DFT results

| compound | space group | case | theory | remark | result |
|---|---|---|---|---|---|
| a free-standing (100) film of 6 cation layers cut from polar orthorhombic (Pca21) ZrO2 | - | polar axis c, with 1 × (O added as a peroxide) on each face per 26 Å² cell | r²SCAN+rVV10 | not checked against measurements; it may have no barrier to the lower form; only metastable | avg. bond length of surface O (CN = 2) 2.01 Å; average Bader charge of surface O_2c -1.24 e; avg. bond length of surface O (CN = 3) 2.12 Å; average Bader charge of surface O_3c -1.31 e; avg. bond length of surface O (CN = 4) 2.24 Å; average Bader charge of surface O_4c -1.34 e |
| the reaction SiCl2N(CH3)2* → SiClN(CH3)2* + Cl* on Si-terminated CoSi2(111) | - | - | rev-vdW-DF2 | this method missed its lab check | transition-state energy relative to the adsorbed reactant 0.57 eV |
| W(110) with its terrace covered by 5.3 Cl per nm² | - | etch step *WOCl + *Cl → WOCl2(g) (the W is an adatom, and takes Cl from the terrace), 1.13 nm² cell | r²SCAN+rVV10 | - | TS Bader partial charge on the reacting Cl atom -0.61 e |
| clean Ge(001)-2×1 | - | reaction Si (adatom) + Ge (top layer) → Si (top layer) + Ge (adatom) (an adatom's exchange into the top layer), 2.56 nm² cell | HSE06-D3(BJ)//r²SCAN+rVV10 | not checked against measurements | energy change of the reaction -0.15 eV; reaction energy for forming the product at the most favorable site found -0.28 eV |
| Al,Nb co-doped antipolar orthorhombic Pbca Hf0.5Zr0.5O2 with 12.5% Al and 12.5% Nb on the cation sites | - | stress-free, one quasi-random Hf12Zr12Al4Nb4O64 cell | DFT (PBEsol) | not checked against measurements | smallest of the three pseudocubic lattice parameters 4.939 Å; intermediate pseudocubic lattice parameter 5.013 Å; long-axis lattice parameter of the pseudocubic cell 5.173 Å |
| aqueous cleavage of the Si-Ge bond of SiH-Ge at a corner of a ten-atom cage cut from silicon and capped with H, as on a (111) face, with Si elsewhere (a cluster model of SiGe) by OH⁻ | - | 3 further explicit waters, etchant at 1 mol/L, direct path with no adduct | ωB97M-V/C-PCM//B3LYP-D4 | this method missed its lab check | Gibbs free energy of association of the separated reactants into the reactant complex at 25 °C 41.2 kJ/mol; free energy of TS1 with respect to the isolated reactants at 25 °C (Si–O bond forming, Si–Ge bond breaking, hydrogen transfer) 48.5 kJ/mol; Gibbs free energy of the intermediate (bond cleaved, new group on the central atom) relative to the separated reactants at 25 °C -2.7 kJ/mol; relative Gibbs energy of TS2 (hydrogen transfer, 25 °C, separated reactants as zero) 33.8 kJ/mol; G_rel of the product complex (25 °C, reference: infinitely separated reactants) -33.3 kJ/mol |
| NiSi(010) without adsorbates, in the Pnma convention that takes b as the shortest axis | - | tricarbonyl(trimethylenemethane)ruthenium adsorbed on a full inhibitor layer of aniline (bound by aniline → C6H6N* + H*; 2.7 per nm²), 1.13 nm² cell | transition-state theory on r²SCAN+rVV10 | not checked against measurements; the slab has a lower form; with estimated vibrations | Arrhenius activation energy for molecular desorption (250 °C) 0.69 eV; log10(ν_des / s⁻¹) for desorption of the intact molecule at 250 °C 17.6; log10[k_des,mol (s⁻¹)] at 150 °C 9.3; log10[k_des,mol (s⁻¹)] at 250 °C 10.9; log10[k_des,mol (s⁻¹)] at 350 °C 12.0 |
| the reaction CH2C* → CHC* + H* on Si-terminated NbSi2(10-12) | - | - | optB88-vdW//rev-vdW-DF2 | the same calculation in rev-vdW-DF2 missed its lab check | transition-state energy relative to the adsorbed reactant 0.76 eV |
| the aqueous cleavage of the Si-N bond of Si(NH2)2(OH)-NHSiH3 (a cluster model of silicon nitride) by F⁻ with NH4⁺ | - | 3 further explicit waters, etchant at 1 mol/L, its parts already together, associative path | ωB97M-V/SMD//B3LYP-D4 | this method missed its lab check | E_elec(RC) rel. to isolated reactants -50.2 kJ/mol; TS1 electronic energy relative to the free reactants (Si-F bond forms) -30.2 kJ/mol; electronic energy of formation of the first intermediate (adduct) from the isolated reactants -48.9 kJ/mol; electronic energy of TS2 (H transfer) relative to the separated reactants -38.5 kJ/mol; relative electronic energy of the second intermediate (adduct, separated reactants set to zero) -84.5 kJ/mol; third-step (H transfer) transition-state electronic energy relative to the reactants at infinite separation -63.0 kJ/mol |
| trifluoroacetylacetone (enol) adsorbed on Si(100)-(2×1), with one OH and one H on each dimer, and every OH on the same side of the row | - | coverage 0.85 per nm², intact | rev-vdW-DF2//r²SCAN+rVV10 | not checked against measurements; at best metastable, as a reacted form is lower in r2SCAN+rVV10 | adsorbate binding energy E_b (more negative = stronger binding) -0.61 eV |
| α-quartz SiO2 | P3221 | B on Si's site next to Mg on Si's site, charge 0, spin 1/2, about C1 symmetry, nucleus: B with 3 O at 1.35 to 1.38 Å, part of the defect, 3.04 Å from the atom with the most spin | r²SCAN on HSE06 geometries | - | nuclear quadrupole coupling constant of ¹¹B 3.32 MHz; net unpaired spin inside the atomic Voronoi polyhedron 0.000 electrons |
| Ca/Zr co-substituted AlN in the layered hexagonal phase, kept flat, with cation-site fractions of 25% and 25%, respectively | - | stress-free, one quasi-random Al24Ca12Zr12N48 cell | r²SCAN+rVV10 | - | volume per cation 25.12 Å^3; c/a 1.262 |
| gas-phase reaction MoO2Br2 + SiH(NH2)3 → MoH(O)2Br + SiBr(NH2)3 | - | second reactant: a molecular model of a hydride on nitride; surface modeled: silicon nitride | PW6B95-D3(BJ)//ωB97X-D3(BJ) | not checked against measurements | heat of reaction ΔH at 298 K 28.1 kJ/mol |
| amorphous InGaZnO4 quenched at 3 K/ps | - | O atom (bonded to 2 In and 2 Zn; 3.24 Å from the defect) at interstitial H (charge +1; as a hydroxyl; nearest metals Ga at 2.5 Å, Zn at 2.7 Å, Zn at 2.7 Å, In at 2.8 Å and Zn at 2.8 Å) | HSE06 on r²SCAN geometries | such values missed their lab check; a learned potential made the glass; the sign means little, as η is near 1 | ¹⁷O NMR quadrupolar coupling parameter C_Q 1.46 MHz |
| the gas-phase dissociation SnF2Cl⁻ → SnF2⁻ + Cl | - | - | ωB97M-V//ωB97X-D3(BJ) | not checked against measurements | dissociation energy (T = 0 K) 4.62 eV |
| hexagonal gallium nitride | - | Ca_{Ga}–P_{N} complex, charge +1, C1 symmetry, local vibrational mode: the highest of 3, in a phonon gap | r2SCAN meta-GGA | its lab check passed, but had no case like this | harmonic wavenumber ν̃ 501 cm⁻¹; harmonic LVM frequency for ¹⁵N instead of ¹⁴N at one nitrogen located 1.82 Å from the defect phosphorus 497 cm⁻¹ |
| formation of Si(NH2)3(OC(O)(CH3)) and NH3 from CH3COOH and Si(NH2)4 in water | - | undissociated molecules at 1 mol/L in pure water, no explicit solvent | DLPNO-CCSD(T)/CBS//B3LYP-D4 plus ωB97M-V/SMD solvation | checked against only a few measurements | ΔG at 25 °C -36.7 kJ/mol |
| Ga2O3 in the amorphous state | - | Ga atom (bonded to 5 O; 3.00 Å from the defect) at interstitial H (charge -1; as a hydroxyl; nearest metals Ga at 2.5 Å, Ga at 2.5 Å, Ga at 2.8 Å, Ga at 3.0 Å and Ga at 3.0 Å) | r2SCAN meta-GGA | not checked against measurements; a learned potential made the glass; metals trap two of the electrons, and in HSE06 such forms are almost never as stable as charge +1; includes a lasting rearrangement of the glass; without the cell's charged background, about 0.2 eV higher per unit of positive charge; with the core hole its sign may differ | initial-state Ga 1s binding energy relative to the average for gallium in the defect-free film -0.73 eV; ΔE_B(Ga 1s, initial state) with respect to the same site in the defect-free cell -0.19 eV |
| reaction 5/8 Mo3Si(s) + Si2Cl6(g) → 3/8 Mo5Si3(s) + 3/2 SiCl4(g) | - | - | r²SCAN+rVV10//rev-vdW-DF2 | not checked against measurements | electronic contribution to the reaction energy -0.54 eV; reaction free energy ΔG(T = 200 °C, p_i = 1 bar for each gas) -0.81 eV; reaction free energy ΔG(T = 300 °C, p_i = 1 bar for each gas) -0.86 eV; reaction free energy ΔG(T = 400 °C, p_i = 1 bar for each gas) -0.91 eV |
| Al(CH3CH(CH2)CH3)3 adsorbed on Al-terminated RuAl(100) precovered with 14.9 Al per nm² | - | 1.61 nm² cell | r²SCAN+rVV10//rev-vdW-DF2 | the same calculation in rev-vdW-DF2 missed its lab check on clean surfaces; an adsorbed state may be short-lived; the layer is metastable | adsorption energy ΔE_ads (exothermic negative) -1.16 eV |
| aqueous cleavage of the Si-F bond of Si(OSiH3)3-F (a cluster model of fluorinated SiO2) by acid hydrolysis with H3O⁺ | - | 3 further explicit waters, etchant at 1 mol/L, an alternative to the lowest path found, associative path | LC-ωPBE-D3(BJ)/SMD//B3LYP-D4 | this method missed its lab check; probably too high, as the hydronium must stay beside the bond | Gibbs energy of activation at 25 °C taken as the largest increase from the reactants or any preceding minimum 111.7 kJ/mol |
| TiNF* → TiF* + N* on TiN(100) (N/Ti-terminated) | - | - | optB88-vdW//rev-vdW-DF2 | this method puts whole depositions too far uphill | reaction energy E_rxn, non-interacting separate adsorbates 2.97 eV |
| gas-phase dissociation C5F12⁻ (much stretched) → CF3CF2CF2CF2CF2 + F⁻ | - | parent molecule: perfluoropentane | ωB97M-V//ωB97X-D3(BJ) | not checked against measurements | dissociation energy (T = 0 K) 2.14 eV |
| Pd grown pseudomorphically on Au(100) | - | - | RPBE | the same calculation in r2SCAN+rVV10 missed its lab check on wetting | average energy per atom to desorb the whole first monolayer as free atoms 2.86 eV; burial energy per atom of the first monolayer, below the substrate's top layer -0.45 eV |